First-principles data

Crystal, Space group, System, Theory, Remark, Surface energy [J/m²]
GST (Ge₂Sb₂Te₅), Cm, "(0 1 0) slab, 12.0 Å thick film", DFT (PBEsol), -, 0.23
Mg₂S₃Sn (0 1 0) surface, Immm, 13.7 Å thick film, DFT (r2SCAN), -, 0.22
Mg3Zn2O5, C2/m, "(100) surface, 4.4 Å film", SevenNet-l3i5 (machine-learned potential), -, 2.21
HfN₃Zr₂ (0 0 1) surface, I4/mmm, 6.8 Å thick film, DFT (PBE), doubtful: it includes the strain energy of another functional's geometry, 1.44
Ga₂Ta₃ (1 0 0) surface, P4/mbm, 6.9 Å thick film, DFT (PBEsol), -, 2.90
rutile tin dioxide (0 0 1) surface, -, 8.0 Å thick film, SevenNet-l3i5 (machine-learned potential), -, 1.83
Ga3In2Sb5, R3m, "(11-20) surface, 4.4 Å film", DFT (PBEsol), -, 0.40
F₆InSc (101̄0) surface, R3̄, 8.1 Å thick film, DFT (r2SCAN), "doubtful: the cells may differ in a second way, such as a distortion that only some of them made, so their differences needn't come from the stated change", 0.93